First-principles data

formula	space group	case	theory	remark	result
MnZnSnSe4	No. 74	-	HSE12s	-	largest spin moment on one atom 4.607 μB
MgScRhPd	-	thin film exposing the (110) face, about 11 Å thick, with Cd for the outermost Mg	v2-sregTM	-	density of states within about 0.2 eV of the Fermi level 0.422 states/eV per atom
HfPtPd2	No. 123	-	r²SCAN	-	lattice constant a 3.970 Å; lattice constant c 4.029 Å
TaWSe3Te	No. 156	antimony incorporated on the tantalum sublattice (Sb_Ta) (next to 3 Se and 3 Te), 1 in 8	HSE06	doubtful: the cells may differ in a second way, such as a distortion that only some of them made, so their differences needn't come from the stated change	density of states within about 0.4 eV of the Fermi level 0.238 states/eV per atom
CoAg3Cu2	No. 12	(100) surface, 16.4 Å film	HSE06	-	net moment 0.33 μB per atom
NbW3Se8	No. 44	antimony incorporated on the tungsten sublattice (Sb_W) (site 1 of 2), 1 in 6	r2SCAN+rVV10	-	substitution energy 3.55 eV
W2RuSe4	No. 2	(010) surface, 13.2 Å film	r²SCAN	-	ionization potential 5.04 eV
Co5Pt6Cu	-	thin film exposing the (010) face, about 11 Å thick ({110} on the underlying tetragonal axes), with Fe for the outermost Co	r²SCAN	-	work function 5.06 eV
Zr2Ti3N5	Immm	(010) surface, 4.4 Å film	HSE06	-	computed band gap 0.00 eV
Y3RuNi2	P4/mmm	(110) surface, 9.4 Å film	r²SCAN	-	density of states within about 0.2 eV of the Fermi level 0.645 states/eV per atom
MgCd2S2Se	Imm2	(100) surface, 10.4 Å film	r²SCAN	-	ionization potential 6.30 eV
Mg2ZnHg7S6Se4	No. 5	-	N12	doubtful: it includes the strain energy of another functional's geometry	energy of mixing from MgZn4S3Se2 and MgHg4S3Se2 in the I-4m2 structure 0.631 meV/atom